Calculated properties

At the DFT-r2SCAN level, a Ga atom (bonded to 4 O; 3.21 Å from the defect) at an O vacancy holding one H (charge -1; as H on metal; the missing O was bonded to 3 Ga; nearest metals Ga at 1.6 Å, Ga at 1.9 Å, Ga at 2.4 Å, Ga at 3.2 Å and Ga at 3.5 Å) in Ga$_2$O$_3$ with an amorphous structure (remark: not checked against measurements; a learned potential made the glass; metals trap two of the electrons, and in HSE06 such forms are almost never as stable as charge +1; without the cell's charged background, about 0.2 eV higher per unit of positive charge; with the core hole its sign may differ) shows an initial-state Ga 1s core-level binding energy shift relative to the Ga average in the defect-free film of -0.05 eV and an initial-state Ga 1s core-level shift (CLS) from the same atom's binding energy in the pristine structure of 0.06 eV.

According to DFT-r2SCAN, a Ga atom (bonded to 6 O; to 5 O without the defect; 3.42 Å from the defect) at interstitial H (charge -1; as a hydroxyl; nearest metals Ga at 2.3 Å, In at 2.4 Å, Ga at 2.4 Å, Ga at 2.6 Å and In at 3.0 Å) in amorphous InGaZnO4 (remark: not checked against measurements; a learned potential made the glass; metals trap two of the electrons, and in HSE06 such forms are almost never as stable as charge +1; includes a lasting rearrangement of the glass; without the cell's charged background, about 0.2 eV higher per unit of positive charge; with the core hole its sign may differ) has an initial-state Ga 1s core-level binding energy shift relative to the Ga average in the defect-free film of 0.09 eV and an initial-state Ga 1s core-level shift (CLS) from the same atom's binding energy in the pristine structure of -0.23 eV.

At the DFT-r2SCAN level, a Ga atom (bonded to 5 O; 3.39 Å from the defect) at an O vacancy holding one H (charge -1; as H on metal; the missing O was bonded to 1 In, 2 Ga and 1 Zn; nearest metals Zn at 1.5 Å, Ga at 1.8 Å, Ga at 2.1 Å, Zn at 2.6 Å and In at 3.6 Å) in amorphous phase of In-Ga-Zn-O with 2:3:1 cation stoichiometry (remark: not checked against measurements; a learned potential made the glass; metals trap two of the electrons, and in HSE06 such forms are almost never as stable as charge +1; without the cell's charged background, about 0.2 eV higher per unit of positive charge; with the core hole its sign may differ) shows an initial-state Ga 1s core-level binding energy shift relative to the Ga average in the defect-free film of 0.30 eV and an initial-state Ga 1s core-level shift (CLS) from the same atom's binding energy in the pristine structure of 0.38 eV.

At the DFT-r2SCAN level, a Ga atom (bonded to 5 O; 4.00 Å from the defect) at interstitial H (charge -1; as a hydroxyl; nearest metals Ga at 2.5 Å, In at 2.7 Å, Ga at 2.8 Å, In at 3.1 Å and Ga at 3.3 Å) in amorphous oxide of In and Ga in the atomic ratio 1:1 (remark: not checked against measurements; a learned potential made the glass; it may ionize in a larger cell; metals trap two of the electrons, and in HSE06 such forms are almost never as stable as charge +1; includes a lasting rearrangement of the glass; without the cell's charged background, about 0.2 eV higher per unit of positive charge; with the core hole its sign may differ) shows an initial-state Ga 1s core-level binding energy shift relative to the Ga average in the defect-free film of -0.20 eV and an initial-state Ga 1s core-level shift (CLS) from the same atom's binding energy in the pristine structure of -0.04 eV.